DFT results

Q: What does r²SCAN+rVV10 give for gray As (+4.5% [11$\bar{2}$0] uniaxial strain)?
A: The strain energy per atom is 12.54 meV atom⁻¹ and the stress along the uniaxial loading direction (positive for tension) is 4.296 GPa.

Task: estimate the GGA-PBEsol result for Ga$_4$AlBP$_4$Sb$_2$ (Cm).
Answer: electron effective mass 0.26 m0

Task: estimate the GGA-PBEsol result for LiAlO$_2$ (P6$_3$/mmc) (pressure: 8 GPa).
Answer: calculated energy gap 4.2 eV

Task: estimate the r²SCAN result for wurtzite CdSe (-2.4% [1$\bar{1}$00] uniaxial strain).
Answer: electron effective mass 0.10 m0
Measurements on unstrained CdSe (P63mc) find an electron mass of 0.13 m_e (mean value).